Computed values

Zr₃SiS₈ (No. 164) by DFT (LDA) (remark: doubtful: it includes the strain energy of another functional's geometry) -> ΔH_mix relative to SiS₂ (P-3m1) and ZrS₂ (P-3m1) 90.70 meV atom⁻¹